Computed values

the reaction Al(C2H5)3* → Al(C2H5)2* + C2H5* on Al/Ni-terminated NiAl(110) precovered with 3.0 Me-amd per nm², 1.64 nm² cell, Me-amd: N,N'-dimethylacetamidinate / harmonic transition-state theory on rev-vdW-DF2 (remark: this method missed its lab check on clean surfaces' barriers; the barrier may be too high, as the path starts above the reactants' lowest state; may be too fast, as any rise to the separated fragments isn't counted) / base-10 logarithm of the forward reaction rate constant in s⁻¹ at 200 °C: -9.7 / base-10 logarithm of the forward reaction rate constant in s⁻¹ at 300 °C: -6.5 / base-10 logarithm of the forward reaction rate constant in s⁻¹ at 400 °C: -4.3 / log10 of the reactive sticking coefficient at 300 °C, neglecting site blocking by the layer: -19.5
zero-bias MIM junction of FE ZrO$_{2}$(001) (Pca2_1) with Mo(110) on both sides, 8 cation planes thick, bcc Mo strained to fit the film, abrupt single-domain model, polarization counted from cubic fluorite, with 1/2 O removed for each outermost cation at its top interface, at the top electrode / PBEsol with a finer k-mesh on r2SCAN+rVV10 geometries (remark: the same calculation in r2SCAN+rVV10 missed its lab check; includes any change in the interface's bonding) / electron barrier change ΔΦ$_{n}$ upon polarization switching (away from the electrode minus toward it): 0.26 eV
amorphous CaMgSi2O6, one N2 molecule, at one cell's lowest site, centred 2.45 Å from the nearest atom of the undisturbed glass, closest contact N to O 2.63 Å, at rest / r2SCAN+rVV10 (remark: a learned potential made the glass) / Bader charge q$_{mol}$ of the molecule: -0.06 e / intramolecular bond length: 1.113 Å / maximum displacement d$_{max}$ of any glass atom: 0.29 Å / ΔE$_{strain}$ of the amorphous host: 0.17 eV
a-InGaZnO (In:Ga:Zn = 3:2:1), In atom (bonded to 6 O; 3.66 Å from the defect) at an O vacancy (charge 0; the missing O was bonded to 1 In, 2 Ga and 1 Zn; nearest metals Ga at 1.8 Å, In at 1.8 Å, Zn at 2.5 Å, Ga at 2.5 Å and Ga at 3.5 Å) / LAK on r2SCAN geometries (remark: such values missed their lab check, which had only other elements; a learned potential made the glass) / C_Q (e²qQ/h) of ¹¹⁵In: -115 MHz